Simulation summary

C15 TaV2 (Fd-3m) (at 2 GPa) was studied in r²SCAN (remark: doubtful), where its electron-phonon coupling strength λ equals 1.142 and its electron MFP at 300 K equals 1.443 nm. Within GGA-PBEsol, sphalerite-type cadmium(II) selenide (+1.6% (111) biaxial strain) is found to have an elastic strain energy of 3.396 meV/atom and a mean in-plane stress σ_∥ (positive = tensile) of 1.340 GPa. TaVN (P4/nmm) was studied in r²SCAN, where its elastic stiffness coefficient c33 equals 450.9 GPa, its elastic stiffness coefficient c44 equals 129.6 GPa, its Poisson's ratio from the Hill-averaged bulk and shear moduli equals 0.274, its longitudinal wave velocity of the polycrystalline aggregate equals 6.562 km/s, its polycrystalline shear wave velocity equals 3.661 km/s and its θ_D^el equals 537.1 K. HfMoN (P3m1) was studied in MACE-MPA-0 (machine-learned potential) (remark: without LO-TO splitting), where its highest optical phonon frequency at Γ equals 435 cm-1. Within r²SCAN, LaZn5 (P6/mmm) is found to have a DOS near E_F (about ±0.2 eV) of 0.356 states/eV per atom. GaAl2NP2 (P3m1) (-2.25% biaxial strain in (0001), no Poisson relaxation) was studied in optB88-vdW, where its calculated electronic band gap equals 0.2 eV. K2S (Fm-3m) (at 2 GPa) was studied in GW (G0W0@PBE), where its calculated electronic band gap equals 4.4 eV. Within r²SCAN, ScRu (Pm-3m) (same cell size and shape as TiRu) is found to have a B_0 of 242 GPa.